Computed values

DFT (r2SCAN) gives an O atom (neighbours Zn at 1.92 Å (which has 4 O), Zn at 1.95 Å (4 O), In at 2.04 Å (2 O); 3.54 Å from the defect) at an O vacancy holding one H (charge 0; as H on metal; the missing O was bonded to 2 In and 1 Ga; nearest metals Ga at 1.8 Å, In at 2.0 Å, In at 3.0 Å, Zn at 3.1 Å and In at 3.8 Å) in a-InGaZnO₄ at a low density of 4.75 g/cm³ (remark: a learned potential made the glass; this form is never the stable one in HSE06) a site-projected s spin magnetisation (PAW sphere) of 0.007 electrons and a p-projected spin density integrated over the atomic PAW sphere of 0.119 electrons.
LAK on r2SCAN geometries gives a Ga atom (neighbours O at 1.82, 1.85, 1.88 and 1.88 Å; nearest metal Ga at 2.90 Å; 3.18 Å from the defect) at an O vacancy holding one H (charge 0; as H on metal; the missing O was bonded to 3 Ga; nearest metals Ga at 1.8 Å, Ga at 1.8 Å, Ga at 2.5 Å, Ga at 3.1 Å and Ga at 3.4 Å) in Ga₂O₃ in the amorphous phase (remark: a learned potential made the glass; this form is never the stable one in HSE06) a site-projected s spin magnetisation (PAW sphere) of 0.005 electrons, a p-projected spin density integrated over the atomic PAW sphere of 0.006 electrons and a l = 2 spin population in the atom's PAW augmentation sphere of 0.001 electrons.
LAK on r2SCAN geometries gives a Zn atom (neighbours O at 1.89, 1.95 and 1.96 Å; nearest metal Ga at 2.94 Å; 3.89 Å from the defect) at an O vacancy (charge +1; the missing O was bonded to 1 Ga and 3 Zn; nearest metals Ga at 1.9 Å, Zn at 2.2 Å, Zn at 2.3 Å, Zn at 2.5 Å and Zn at 3.5 Å) in amorphous GaZnO_x (Ga/Zn = 1/2) (remark: a learned potential made the glass; it may ionize in a larger cell; this form is never the stable one in HSE06) a site-projected s spin magnetisation (PAW sphere) of 0.005 electrons, a p-projected spin density integrated over the atomic PAW sphere of 0.002 electrons and a l = 2 spin population in the atom's PAW augmentation sphere of 0.000 electrons.
HSE06 on r2SCAN geometries gives a Zn atom (neighbours O at 1.87, 1.94 and 2.00 Å; nearest metal In at 2.96 Å; 2.36 Å from the defect) at an O vacancy holding one H (charge 0; as H on metal; the missing O was bonded to 3 In; nearest metals In at 1.7 Å, Zn at 2.4 Å, In at 2.5 Å, Zn at 2.5 Å and Zn at 3.2 Å) in amorphous InZnO_x (In/Zn = 2/1) (remark: a learned potential made the glass; the structure isn't a minimum in HSE06; it may ionize in a larger cell; this form is never the stable one in HSE06) a site-projected s spin magnetisation (PAW sphere) of -0.002 electrons, a p-projected spin density integrated over the atomic PAW sphere of 0.010 electrons and a l = 2 spin population in the atom's PAW augmentation sphere of 0.016 electrons.
HSE06 on r2SCAN geometries gives an In atom (neighbours O at 2.12, 2.13, 2.21, 2.24 and 2.25 Å; nearest metal Zn at 2.90 Å; 4.15 Å from the defect) at an O vacancy (charge +1; the missing O was bonded to 1 In and 3 Zn; nearest metals Zn at 1.8 Å, Zn at 2.0 Å, Zn at 2.4 Å, In at 2.6 Å and Zn at 3.1 Å) in amorphous In-Zn oxide (In:Zn = 1:3) (remark: a learned potential made the glass; it may ionize in a larger cell; this form is never the stable one in HSE06) a site-projected s spin magnetisation (PAW sphere) of 0.003 electrons, a p-projected spin density integrated over the atomic PAW sphere of 0.001 electrons and a l = 2 spin population in the atom's PAW augmentation sphere of 0.000 electrons.
LAK on r2SCAN geometries gives a Zn atom (neighbours O at 1.90, 1.96 and 1.99 Å; nearest metal Zn at 2.79 Å; 1.69 Å from the defect) at an O vacancy (charge +1; the missing O was bonded to 1 In and 3 Zn; nearest metals Zn at 1.7 Å, In at 1.8 Å, Zn at 2.2 Å, Zn at 2.7 Å and In at 3.2 Å) in amorphous InZnO_x (In/Zn = 1/2) (remark: a learned potential made the glass; it may ionize in a larger cell; this form is never the stable one in HSE06) a site-projected s spin magnetisation (PAW sphere) of 0.047 electrons, a p-projected spin density integrated over the atomic PAW sphere of 0.047 electrons and a l = 2 spin population in the atom's PAW augmentation sphere of 0.006 electrons.
HSE06 on r2SCAN geometries gives a Ga atom (neighbours O at 1.81, 1.85, 1.88 and 1.94 Å; nearest metal Ga at 2.79 Å; 4.61 Å from the defect) at an O vacancy holding one H (charge 0; as H on metal; the missing O was bonded to 2 Ga and 1 Zn; nearest metals Zn at 1.9 Å, Ga at 2.0 Å, Ga at 2.5 Å, Ga at 2.7 Å and Ga at 3.2 Å) in amorphous GaZnO_x (Ga/Zn = 2/1) (remark: a learned potential made the glass; this form is never the stable one in HSE06) a site-projected s spin magnetisation (PAW sphere) of 0.001 electrons, a p-projected spin density integrated over the atomic PAW sphere of 0.000 electrons and a l = 2 spin population in the atom's PAW augmentation sphere of 0.001 electrons.
DFT (r2SCAN) gives a Ga atom (neighbours O at 1.81, 1.81 and 1.86 Å; nearest metal Ga at 2.72 Å; 1.59 Å from the defect) at an O vacancy (charge +1; the missing O was bonded to 3 Ga; nearest metals Ga at 1.6 Å, Ga at 1.7 Å, Ga at 2.6 Å, Ga at 3.3 Å and Ga at 3.4 Å) in amorphous GaZnO_x (Ga/Zn = 5/1) (remark: a learned potential made the glass; the structure isn't a minimum in HSE06; this form is never the stable one in HSE06) a site-projected s spin magnetisation (PAW sphere) of 0.038 electrons, a p-projected spin density integrated over the atomic PAW sphere of 0.082 electrons and a l = 2 spin population in the atom's PAW augmentation sphere of 0.015 electrons.